crystal & symmetry & functional & remark & volume [Å³ per atom] \\
\hline
Bi$_{2}$NbTe$_{3}$ & P-3m1, #164 & rev-vdW-DF2 & doubtful: it relaxed to a cell whose proportions differ from the given one's by over 8% & 31.0 \\
Ga$_{3}$Al$_{2}$P$_{4}$As & R3m, #160 & DFT (LDA) & - & 20.3 \\